We ran PBEsol on diffusion of the pair of substitutional Al and a vacancy on Ti sites along the Σ5 (210)[001] symmetric tilt grain boundary in rock-salt TiN (remark: not checked against measurements) and found that its segregation energy from the same defect in bulk TiN (negative if bound) is -0.58 eV.